{"compound": "Sc₂Sn₂O₇", "space_group": "Fd3̄m", "system": "neutral native Sc interstitial, 44-atom cell, from the pure elements", "method": "PET-OMat-S (machine-learned potential)", "formation energy [eV]": 3.0}
{"compound": "NbSSe", "space_group": "P3m1", "system": "neutral S-site vacancy (site 1 of 4), 36-atom cell, from the pure elements", "method": "MACE-MPA-0 (machine-learned potential)", "remark": "doubtful: it includes the strain energy of another functional's geometry", "formation energy [eV]": 2.6}
{"compound": "SnSiO₄", "space_group": "P4̄2₁m", "system": "neutral Sn-on-Si antisite, 24-atom cell, from the pure elements", "method": "PBEsol+D3", "remark": "doubtful: it includes the strain energy of another functional's geometry", "formation energy [eV]": 3.2}
{"compound": "Sc₂O₂S", "space_group": "P6₃/mmc", "system": "neutral Sc-site vacancy, 30-atom cell, from the pure elements", "method": "DFT (PBEsol)", "formation energy [eV]": 10.9}